Calculated properties

Calculations on ordered Al0.75Ga0.25N [No. 221] with r2SCAN meta-GGA yield a mixing enthalpy with respect to Fm-3m AlN and Fm-3m GaN of 33.62 meV atom⁻¹. Calculations on BiSbSeTe2 [No. 160] with SevenNet-0+D3(BJ) (machine-learned potential) yield a second-order elastic constant C44 of 12.87 GPa and a VRH Poisson's ratio of 0.366.